| Formula | Symmetry | System | Theory | Lattice parameter a [Å] | Length of lattice vector c [Å] | Density [g cm⁻³] | Nearest-neighbor distance averaged over all atoms [Å] | Shortest center-to-vertex distance in the S coordination polyhedron [Å] | Maximum distance from S to its first-shell neighbors [Å] |
|---|---|---|---|---|---|---|---|---|---|
| Ti2S3Se | P3m1 | -0.8% biaxial strain in the (0001) plane | PBE+D3(BJ) | 3.358 | 11.64 | 3.956 | 2.424 | 2.385 | 2.414 |